Calculated properties

[HSE06 hybrid DFT] Rh2ZrSr (P4/mmm): formation energy per atom = -0.70 eV atom⁻¹
[r2SCAN+rVV10+SOC] Hg2Zn3S2Se3 (R3m) (remark: doubtful: it includes the strain energy of another functional's geometry): formation energy per atom = -0.61 eV atom⁻¹
[HSE06 hybrid DFT] Al4V3 (Immm): formation energy per atom = -0.16 eV atom⁻¹
[r2SCAN+D3(BJ)] GaInSb2Se2Te4 (Pm): formation energy per atom = -0.28 eV atom⁻¹
[rev-vdW-DF2] Al4GaN2As3 (R3m) (remark: doubtful: it includes the strain energy of another functional's geometry): formation energy per atom = -0.43 eV atom⁻¹
[PET-OMat-S (machine-learned potential)] Hg3Cd3S2Se4 (P-3m1): formation energy per atom = -0.26 eV atom⁻¹
[HSE06 hybrid DFT] CdPt2Sc (I-4m2): formation energy per atom = -0.97 eV atom⁻¹
[r2SCAN meta-GGA] Ga2InGe (R-3m): formation energy per atom = 0.25 eV atom⁻¹
[r2SCAN+SOC] BaCuGe (P-6m2): formation energy per atom = -0.42 eV atom⁻¹
[GGA-PBEsol] AgZnY6 (I4/mmm): formation energy per atom = -0.15 eV atom⁻¹
[r2SCAN meta-GGA] sodium zinc antimonide (P-6m2): formation energy per atom = -0.37 eV atom⁻¹
[GGA-PBEsol] tantalum trialuminide (P6_3/mmc): formation energy per atom = -0.15 eV atom⁻¹; vs expt.: TaAl3 (I4/mmm): formation enthalpy = -26.1 kcal/mol (298 K)
[r2SCAN meta-GGA] cesium hexafluoroantimonate (Fm-3m): formation energy per atom = -2.79 eV atom⁻¹
[DFT-LDA] GeSi3C3Sn (Pmm2) (remark: doubtful: it includes the strain energy of another functional's geometry): formation energy per atom = 0.16 eV atom⁻¹
[r2SCAN meta-GGA] Ga2S2Te (I41md): formation energy per atom = -0.70 eV atom⁻¹
[MACE-MPA-0 (machine-learned potential)] In2Cu2Sb (P-3m1): formation energy per atom = 0.09 eV atom⁻¹